crystal, symmetry, case, theory, remark, result, observed
Ag1 C2 K1, P42/mmc, -, HSE06+BSE, -, ground-state direct-exciton binding energy 1.096 eV; E_opt (first bright exciton) 2.959 eV; 589 nm refractive index with excitonic contributions included 2.158, -
In1 La2 O6 Sc1, R-3, -, HSE06+BSE, doubtful, ground-state direct-exciton binding energy 0.684 eV; E_opt (first bright exciton) 5.428 eV; 589 nm refractive index with excitonic contributions included 2.105, -
MgLiVO4, Cmcm, -, HSE06+BSE, -, ground-state direct-exciton binding energy 2.082 eV; E_opt (first bright exciton) 3.476 eV; 589 nm refractive index with excitonic contributions included 1.973, -
cristobalite-type BAsO4, I-4, +2.4% biaxial strain in the (110) plane, G0W0+BSE, -, ground-state direct-exciton binding energy 1.827 eV; E_opt (first bright exciton) 6.482 eV; 589 nm refractive index with excitonic contributions included 1.695, "unstrained BAsO4 (tetragonal, I-4): refractive index = 1.68 (at 589 nm)"
cubic CdO2, Pa-3, -, HSE06+BSE, -, ground-state direct-exciton binding energy 0.754 eV, -
Mg2ZnO3, Immm, -, HSE06+BSE, -, ground-state direct-exciton binding energy 0.595 eV; 589 nm refractive index with excitonic contributions included 1.916, -
Ag3 F1 O4 S1, P-43m, P = 16 GPa, HSE06+BSE, -, ground-state direct-exciton binding energy 0.702 eV; 589 nm refractive index with excitonic contributions included 1.912, -
hydrogen bromide phase III, Cmc21, -, G0W0+BSE, -, ground-state direct-exciton binding energy 1.480 eV; E_opt (first bright exciton) 6.291 eV; 589 nm refractive index with excitonic contributions included 1.682, -